First-principles data

[DLPNO-CCSD(T)/CBS//B3LYP-D4 plus ωB97M-V/SMD solvation with no outer waters] formation of [Ga(C2H8N2)2(H2O)2]³⁺ from [Ga(C2H8N2)(H2O)4]³⁺ and C2H8N2 in aqueous solution with release of 2 H2O, ligand, in any protonation state: ethylenediamine (remark: the same calculation in ωB97M-V/SMD missed its lab check; the method's mean absolute error on like measurements is 9.5 log units): log₁₀ K_bind (25 °C) = 17.3
[ωB97M-V/C-PCM//B3LYP-D4 with no outer waters] reaction [In(H2O)6]³⁺ + C2H6O7P2²⁻ ⇌ [In(C2H6O7P2)(H2O)4]⁺ + 2 H2O in aqueous solution, ligand, in any protonation state: 1-hydroxyethane-1,1-diphosphonate (remark: the same calculation in ωB97M-V/SMD missed its lab check): log₁₀ K_bind (25 °C) = 36.6
[ωB97M-V/C-PCM//B3LYP-D4 with no outer waters] the aqueous equilibrium [Ru(H2O)6]³⁺ + C4H5NO4²⁻ ⇌ [Ru(C4H5NO4)(H2O)3]⁺ + 3 H2O, ligand, in any protonation state: iminodiacetate (remark: the same calculation in ωB97M-V/SMD missed its lab check): log₁₀ K_bind (25 °C) = 60.7
[r²SCAN-D4/SMD//B3LYP-D4 with 12 explicit outer waters] the aqueous equilibrium [Fe(H2O)6]³⁺ + C5H8NO2⁻ ⇌ [Fe(C5H9NO2)(OH)(H2O)4]²⁺ + H2O, ligand, in any protonation state: L-prolinate (remark: the same calculation in ωB97M-V/SMD missed its lab check; the method's mean absolute error on like measurements is 1.9 log units): log₁₀ K_bind (25 °C) = 9.2
[r²SCAN-D4/SMD//B3LYP-D4 with no outer waters] the aqueous equilibrium [Ru(C2H7NO)(H2O)4]³⁺ + C2H7NO ⇌ [Ru(C2H7NO)2(H2O)2]³⁺ + 2 H2O, ligand, in any protonation state: ethanolamine (remark: the same calculation in ωB97M-V/SMD missed its lab check; the method's mean absolute error on like measurements is 8.8 log units): log₁₀ K_bind (25 °C) = 14.3
[r²SCAN-D4/SMD//B3LYP-D4 with no outer waters] the aqueous equilibrium [ScCl(H2O)7]²⁺ + Cl⁻ ⇌ [ScCl2(H2O)5]⁺ + 2 H2O (remark: the same calculation in ωB97M-V/SMD missed its lab check; the method's mean absolute error on like measurements is 8.8 log units): log₁₀ K_bind (25 °C) = 9.1
[ωB97M-V/SMD//B3LYP-D4 with 12 explicit outer waters plus a DLPNO-CCSD(T) correction found without them] ligand-exchange equilibrium [Sn(H2O)5]²⁺ + C2H8N2 ⇌ [Sn(C2H8N2)(H2O)2]²⁺ + 3 H2O in water, ligand, in any protonation state: ethylenediamine (remark: the same calculation in ωB97M-V/SMD missed its lab check; the method's mean absolute error on like measurements is 2.3 log units; a structure keeps a stray imaginary mode): log₁₀ K_bind (25 °C) = 8.9
[ωB97M-V/SMD//B3LYP-D4 with no outer waters] [Cu(H3SiO4)(H2O)5]⁺(aq) + H3SiO4⁻(aq) ⇌ [Cu(H3SiO4)2(H2O)4](aq) + H2O, ligand, in any protonation state: silicate (remark: this method missed its lab check; the method's mean absolute error on like measurements is 8.1 log units): log₁₀ K_bind (25 °C) = 8.8, Δ_rG° at 25 °C = -50.0 kJ mol⁻¹
[ωB97M-V/SMD//B3LYP-D4 with no outer waters] ligand-exchange equilibrium [Cd(H2O)7]²⁺ + C2H7NO ⇌ [Cd(C2H7NO)(H2O)4]²⁺ + 3 H2O in water, ligand, in any protonation state: ethanolamine (remark: this method missed its lab check; the method's mean absolute error on like measurements is 8.1 log units): log₁₀ K_bind (25 °C) = 7.1, Δ_rG° at 25 °C = -40.5 kJ mol⁻¹
[PBE0-D3(BJ)/SMD//B3LYP-D4 with 12 explicit outer waters] complex formation equilibrium NH3 + [Ru(H2O)6]²⁺ ⇌ [Ru(NH3)(H2O)5]²⁺ + H2O in aqueous medium (remark: the same calculation in ωB97M-V/SMD missed its lab check; the method's mean absolute error on like measurements is 2.2 log units; a structure keeps a stray imaginary mode): log₁₀ K_bind (25 °C) = 10.3
[r²SCAN-D4/SMD//B3LYP-D4 with 12 explicit outer waters] the aqueous equilibrium [Cu(C2H3N3)(H2O)2]⁺ + C2H3N3 ⇌ [Cu(C2H3N3)2(H2O)]⁺ + H2O, ligand, in any protonation state: 1,2,4-triazole (remark: the same calculation in ωB97M-V/SMD missed its lab check; the method's mean absolute error on like measurements is 1.9 log units; a structure keeps a stray imaginary mode): log₁₀ K_bind (25 °C) = 3.9
[PBE0-D3(BJ)/SMD//B3LYP-D4 with no outer waters] reaction [Ba(H2O)9]²⁺ + Cl⁻ ⇌ [BaCl(H2O)7]⁺ + 2 H2O in aqueous solution (remark: the same calculation in ωB97M-V/SMD missed its lab check; the method's mean absolute error on like measurements is 8.8 log units): log₁₀ K_bind (25 °C) = 5.4
[DLPNO-CCSD(T)/CBS//B3LYP-D4 plus ωB97M-V/SMD solvation with no outer waters] the aqueous equilibrium [TiF4(H2O)2] + F⁻ ⇌ [TiF5(H2O)]⁻ + H2O (remark: the same calculation in ωB97M-V/SMD missed its lab check; the method's mean absolute error on like measurements is 9.5 log units): log₁₀ K_bind (25 °C) = 20.2
[PBE0-D3(BJ)/SMD//B3LYP-D4 with no outer waters] inner-sphere complex formation in water ([TiF(H2O)5]³⁺ + F⁻ ⇌ [TiF2(H2O)4]²⁺ + H2O) (remark: the same calculation in ωB97M-V/SMD missed its lab check; the method's mean absolute error on like measurements is 8.8 log units): log₁₀ K_bind (25 °C) = 35.5
[DLPNO-CCSD(T)/CBS//B3LYP-D4 plus ωB97M-V/SMD solvation with no outer waters] aqueous equilibrium [ZnF3(H2O)2]⁻ + F⁻ ⇌ [ZnF4]²⁻ + 2 H2O (remark: the same calculation in ωB97M-V/SMD missed its lab check; the method's mean absolute error on like measurements is 9.5 log units): log₁₀ K_bind (25 °C) = 13.0
[ωB97M-V/C-PCM//B3LYP-D4 with no outer waters] [Au(H2O)4]³⁺(aq) + NH3(aq) ⇌ [Au(NH3)(H2O)3]³⁺(aq) + H2O (remark: the same calculation in ωB97M-V/SMD missed its lab check): log₁₀ K_bind (25 °C) = 27.0